First-principles data

Au3Cu (Pm-3m, No. 221), -4.5% uniaxial strain along [111]
functional: PET-OMAD-S (machine-learned potential)
lowest optical phonon at the zone centre (negative if imaginary): 76.66 cm⁻¹

Mg2AgAlTe4 (I-42m, No. 121)
functional: PBEsol
lowest optical phonon at the zone centre (negative if imaginary): 36.87 cm⁻¹
mean electronic relative permittivity: 7.034
long-wavelength refractive index (mean over directions): 2.652
birefringence (extraordinary less ordinary index): -0.053

Sn5C3Ge2 (I-4m2)
functional: PBEsol
lowest optical phonon at the zone centre (negative if imaginary): 33.34 cm⁻¹

low-pressure magnesium boron nitride, +1.5% biaxial strain in the (0001) plane, other dimensions held
functional: HSE06
lowest optical phonon at the zone centre (negative if imaginary): 57.19 cm⁻¹

TaWSe3S (Pm, No. 6), -1.5% biaxial strain in the (001) plane
functional: rVV10
remark: doubtful: the cells may differ in a second way, such as a distortion that only some of them made, so their differences needn't come from the stated change
lowest optical phonon at the zone centre (negative if imaginary): 33.46 cm⁻¹

rubidium tellurite (Rb2TeO3) (P321, No. 150)
functional: r2SCAN
lowest optical phonon at the zone centre (negative if imaginary): 60.62 cm⁻¹

ordered Ti0.5Hf0.5O2 (I41/a, No. 88)
functional: LDA
lowest optical phonon at the zone centre (negative if imaginary): 112.8 cm⁻¹

Ga2Si2O7 (Fd-3m)
functional: HSE06
lowest optical phonon at the zone centre (negative if imaginary): -125.4 cm⁻¹

MgNb2Ni3 (P4/mmm, No. 123), -0.8% biaxial strain in the (001) plane
functional: PET-OMAD-S (machine-learned potential)
lowest optical phonon at the zone centre (negative if imaginary): 88.61 cm⁻¹

A-type yttria (P-3m1, No. 164)
functional: SevenNet-0 (machine-learned potential)
lowest optical phonon at the zone centre (negative if imaginary): 124.4 cm⁻¹

Na2PdH6 (Fm-3m, No. 225), +1% uniaxial strain along [001]
functional: r2SCAN
lowest optical phonon at the zone centre (negative if imaginary): 139.7 cm⁻¹
mean electronic relative permittivity: 3.291
long-wavelength refractive index (mean over directions): 1.814
birefringence (extraordinary less ordinary index): -0.001

Cu4SnSb (P4/mmm, No. 123)
functional: PET-OMat-S (machine-learned potential)
lowest optical phonon at the zone centre (negative if imaginary): 30.10 cm⁻¹

tetragonal silver thiogallate, -0.75% uniaxial strain along [001]
functional: PBEsol
lowest optical phonon at the zone centre (negative if imaginary): 34.10 cm⁻¹

TaZr2TiN2 (Amm2, No. 38)
functional: SevenNet-0 (machine-learned potential)
lowest optical phonon at the zone centre (negative if imaginary): -41.05 cm⁻¹

anatase-type zirconium dioxide
functional: r2SCAN
lowest optical phonon at the zone centre (negative if imaginary): 136.6 cm⁻¹
lattice thermal conductivity along the c axis at 300 K: 9.172 W/(m K)
observed: ZrO2 (cubic, Fm-3m): thermal conductivity = 2 W/(m K) (ceramic)

stannite-type CZGSe
functional: MACE-MPA-0 (machine-learned potential)
lowest optical phonon at the zone centre (negative if imaginary): 61.57 cm⁻¹